Calculated properties

formula; space group; functional; remark; excess enthalpy over a mechanical mixture of Cmcm ScPt2Si and Cmcm ScPt2Ge [meV/atom]
Sc2Pt4SiGe; Amm2; rSCAN; doubtful: it includes the strain energy of another functional's geometry; 3.336